Simulation summary

crystal	space group	functional	remark	enthalpy of formation [eV/atom]
AuIn4Sb	R-3m	HSE06	doubtful: it includes the strain energy of another functional's geometry	-0.1